First-principles data

Within v2-sregTM, a (110)-oriented CrTaC2 surface (space group P4/mmm) (10.8 Å film) is found to have a density of states within about 0.2 eV of the Fermi level of 0.525 states/eV per atom, a spin polarisation near the Fermi level of 52.99 % and a largest spin moment on one atom of 2.345 μB.
a (100)-oriented V5Pd7 surface (space group C2/m) (8.1 Å film) was studied in r2SCAN (remark: doubtful: the cells may be in different spin or electronic states, so their differences needn't come from the stated change), where its density of states within about 0.2 eV of the Fermi level equals 1.202 states/eV per atom.
Within r2SCAN, a (100)-oriented Ni2CuAl surface (space group I4/mmm) (5.6 Å film) is found to have a density of states within about 0.2 eV of the Fermi level of 0.421 states/eV per atom.
Within PBEsol, the (110) surface of ZrTa2Nb3 (space group P4/mmm) (9.3 Å film) is found to have a density of states within about 0.2 eV of the Fermi level of 1.367 states/eV per atom.
Within PBEsol, a (100)-oriented orthorhombic perovskite NaOsO3 surface (10.7 Å film) (remark: doubtful) is found to have a density of states within about 0.2 eV of the Fermi level of 0.335 states/eV per atom.
Within LDA, AlTiSiN (space group P63mc) is found to have a density of states within about 0.2 eV of the Fermi level of 0.594 states/eV per atom.
A (10-10) film of Zr6CuAs2 (about 13 Å thick (on the ordered crystal's own axes)) was studied in r2SCAN, where its density of states within about 0.2 eV of the Fermi level equals 0.965 states/eV per atom.
Within HSE06, a (100)-oriented BaPd2GaSb surface (space group P4/nmm) (9.3 Å film) is found to have a density of states within about 0.2 eV of the Fermi level of 0.405 states/eV per atom.
a (100)-oriented La4Cu2O surface (space group I4/mmm) (7.4 Å film) was studied in PBEsol, where its density of states within about 0.2 eV of the Fermi level equals 1.400 states/eV per atom.
Within r2SCAN+D4, the (001) surface of Cu2In (space group Cmcm) (8.5 Å film) is found to have a density of states within about 0.2 eV of the Fermi level of 0.371 states/eV per atom.
A (010) film of Ti5TaCo6 (about 12 Å thick ({110} on the underlying cubic axes), with Pt for the outermost Co) was studied in MS-B86bl, where its density of states within about 0.2 eV of the Fermi level equals 0.682 states/eV per atom, its spin polarisation near the Fermi level equals 55.34 % and its largest spin moment on one atom equals 1.383 μB.
Within PBEsol, a (100)-oriented SrPt2CuGa surface (space group I-4m2) (8.3 Å film) is found to have a density of states within about 0.2 eV of the Fermi level of 0.493 states/eV per atom.
Within r2SCAN, the (001) surface of TaNb3O8 (space group Immm) (10.5 Å film) is found to have a density of states within about 0.2 eV of the Fermi level of 0.428 states/eV per atom.
LaYZn2In2 (space group P-3m1) was studied in AM05, where its density of states within about 0.2 eV of the Fermi level equals 0.596 states/eV per atom.
InSn3 (space group P63/mmc) was studied in HSE06, where its density of states within about 0.2 eV of the Fermi level equals 0.467 states/eV per atom.
The (10-10) surface of Pd2AgZn6 (space group P-62m) (19.2 Å film) was studied in HISS, where its density of states within about 0.2 eV of the Fermi level equals 0.237 states/eV per atom.